According to ωB97X-D3(BJ), gaseous Cl2 (name: chlorine) has a Cl–Cl interatomic distance of 1.982 Å.